rhombohedral strontium nickel oxide (Sr6Ni5O15) [R32] by r2SCAN+U → mean linear thermal expansion at 300 K 11.7 ppm/K, mean linear thermal expansion from 300 to 1000 K 13.1 ppm/K, fully quasi harmonic thermal expansion at 300 K 12.5 ppm/K, mean Gruneisen parameter at 300 K 1.51, thermal pressure at 300 K 3.9 MPa/K, zero point swelling 0.77 % of volume
trigonal Ag3Mg2SbO6 [P3112] by r2SCAN → volume 12.9 Å³/atom